DFT results

r2SCAN gives the InLuRh(210) surface (Pnma, no. 62) an adsorption energy ΔE_ads of CH4 dissociated into neighboring fragments, calculated with r2SCAN of 0.01 eV and an Ead (intact CH4, r2SCAN) of -0.22 eV.

r2SCAN gives the Co2Ge2Pr(001) surface (I4/mmm, no. 139) (remark: on the Pr side of (001), nearest to Pr) an adsorption energy ΔE_ads of CH4 dissociated into neighboring fragments, calculated with r2SCAN of 0.28 eV.

r2SCAN gives the As2NdNi2(201) surface (Pnma, no. 62) (remark: on the NdNiAs side of (201), C next to Ni, H to Nd and Ni) an adsorption energy ΔE_ads of CH4 dissociated into neighboring fragments, calculated with r2SCAN of 0.51 eV.

r2SCAN gives the NdNi2Sb2(101) surface (P4/nmm, no. 129) (remark: on (101), next to Nd and Ni) an adsorption energy ΔE_ads of CH4 dissociated into neighboring fragments, calculated with r2SCAN of -0.43 eV.

r2SCAN gives the IrNd2Ni3P4(001) surface (P-4m2, no. 115) (remark: on the Nd side of (001), nearest to Nd) an adsorption energy ΔE_ads of CH4 dissociated into neighboring fragments, calculated with r2SCAN of -0.03 eV.

r2SCAN predicts that the CuScSn(101) surface (Pnma, no. 62) (remark: on (101), nearest to Cu) has an adsorption energy ΔE_ads of CH4 dissociated into neighboring fragments, calculated with r2SCAN of -0.80 eV.

r2SCAN predicts that the NiPtSi(11-21) surface (P-62m, no. 189) (remark: on the NiSi side of (11−21), nearest to Ni and Pt) has an adsorption energy ΔE_ads of CH4 dissociated into neighboring fragments, calculated with r2SCAN of -0.09 eV.

r2SCAN predicts that the LuPt(010) surface (Cmcm, no. 63) (remark: on (010), nearest to Pt) has an adsorption energy ΔE_ads of CH4 dissociated into neighboring fragments, calculated with r2SCAN of -0.11 eV.

r2SCAN gives the (11-20) surface of Cu2ZrSn (P63/mmc) (remark: on (11−20), nearest to Cu and Zr) an adsorption energy ΔE_ads of CH4 dissociated into neighboring fragments, calculated with r2SCAN of -0.33 eV.

r2SCAN predicts that the Ge2IrY(001) surface (Immm, no. 71) (remark: on (001), nearest to Ge and Y) has an adsorption energy ΔE_ads of CH4 dissociated into neighboring fragments, calculated with r2SCAN of 0.24 eV.

r2SCAN predicts that the As2Ni2Tb(112) surface (P4/nmm, no. 129) (remark: on (112), nearest to Ni) has an adsorption energy ΔE_ads of CH4 dissociated into neighboring fragments, calculated with r2SCAN of 0.47 eV.

r2SCAN predicts that the LaNi2Sn2(112) surface (P4/nmm, no. 129) (remark: on (112), nearest to Ni) has an adsorption energy ΔE_ads of CH4 dissociated into neighboring fragments, calculated with r2SCAN of -0.23 eV.